PET-OMat-S (machine-learned potential) run on CoPt2Ni8 in C2/m, -0.5% biaxial strain in the (010) plane finished: cell volume per atom = 11.7 A^3/atom
r2SCAN run on Pb5S2SeTe2 in I4mm, at 0.5 GPa finished: cell volume per atom = 30.8 A^3/atom
PET-OMat-S (machine-learned potential) run on Mn3Fe3Pt2Ni2 in P4mm finished: cell volume per atom = 13.0 A^3/atom
PBEsol run on Sn4Si7C in Pm, +2% biaxial strain in the (010) plane finished: cell volume per atom = 22.7 A^3/atom